DFT results

Within r²SCAN+rVV10, monoclinic FeNb2Te3S3 in Cm (remark: doubtful: it includes the strain energy of another functional's geometry) is found to have a mixing energy relative to FeNb2S6 and FeNb2Te6 in the C2/m structure of 0.797 meV atom⁻¹. Within WC, a phosphorus dopant on a selenium site (site 2 of 3) in monoclinic Mg2CdSe3 in Cc (1 of 18 replaced) (remark: doubtful: it includes the strain energy of another functional's geometry) is found to have a substitutional energy of 2.91 eV. Within DFT (r2SCAN), the NiAs-type IrSb(11-20) surface (10.0-Å-thick slab) is found to have an average nearest-neighbour interatomic distance of 2.627 Å, a vertical distance between the film's topmost and bottommost nuclei of 8.259 Å and a shortest interatomic distance d_min of 2.547 Å. rhombohedral ScCr2AlS6 in R3 was studied in hybrid DFT (HSE06), where its calculated maximum gap around the Fermi energy equals 1.589 eV, its calculated energy separation between the highest filled and lowest empty states equals 1.589 eV and its max. atomic spin moment m_s equals 2.987 μ_B. rhombohedral YRhAl4Ge2 in R-3m was studied in optB88-vdW (remark: doubtful: it includes the strain energy of another functional's geometry), where its formation energy from the elements equals -0.63 eV per atom. A neutral N interstitial in BaPtPd2Ga4 in R-3m (32-atom cell, from the pure elements) was studied in r²SCAN+SOC (remark: doubtful: it includes the strain energy of another functional's geometry), where its E_f equals 0.94 eV. Within hybrid DFT (HSE06), Al substituting for C in Ba3RhC3N3 in P63/m (1 in 12) (remark: doubtful: it includes the strain energy of another functional's geometry) is found to have a substitutional energy of 1.64 eV. Within DFT (r2SCAN), a palladium dopant on an iron site (next to 8 Fe) in cubic Fe3Si (triiron silicide) in Fm-3m (16.7% Pd substitution) is found to have an electronic DOS in a window of about ±0.4 eV centered on the Fermi energy of 0.605 states/eV per atom, a spin polarisation of the electronic states near the Fermi level of -44.39 %, a cell spin magnetic moment of 13.23 μ_B and a max. atomic spin moment m_s of 2.798 μ_B. The (010) surface of CdZn2S3 in Cc (11.7 Å film) was studied in hybrid DFT (HSE06), where its electron affinity equals 3.53 eV. tetragonal Rb2HgGeSe4 in I-42m was studied in PET-OMat-S (machine-learned potential), where its formation energy from the elements equals -0.69 eV per atom. Within PET-OMAD-S (machine-learned potential), MgV2O6 in C2/m is found to have a G_Hill of 28.60 GPa, an aggregate Young's modulus Y (VRH) of 69.51 GPa, a ν (Hill average) of 0.215, a longitudinal sound velocity v_l (polycrystalline) of 5.021 km/s, an aggregate shear-wave velocity V_S of 3.025 km/s and a θ_D^el of 422.3 K. trigonal RbCdInCl6 in P312 was studied in hybrid DFT (HSE06), where its calculated maximum gap around the Fermi energy equals 5.007 eV and its calculated energy separation between the highest filled and lowest empty states equals 5.007 eV. Within hybrid DFT (HSE06), monoclinic CsLiCuAgBr4 in C2 is found to have a mixing energy relative to CsLiCu2Br4 and CsLiAg2Br4 in the I222 structure of 1.197 meV atom⁻¹. Within DFT-PBEsol, the tetragonal Ti4SiBi2(101) surface in I4/mcm (4.4-Å-thick slab) is found to have a surface energy γ of 1.51 J m⁻². monoclinic PtPd3Ni4Si8 in Pm was studied in DFT (r2SCAN), where its electronic DOS in a window of about ±0.4 eV centered on the Fermi energy equals 0.257 states/eV per atom. Within r²SCAN+rVV10, the tetragonal CoPdSi(100) surface in P4/nmm (10.5-Å-thick slab) (remark: doubtful: it includes the strain energy of another functional's geometry) is found to have a surface energy γ of 2.23 J m⁻².